## Ta2VN3 (space group P-6), -1.5% biaxial strain in the (0001) plane
DFT (PBEsol) results
strain energy Es: 10.38 meV/atom
average in-plane normal stress (+ tensile, − compressive): -10.70 GPa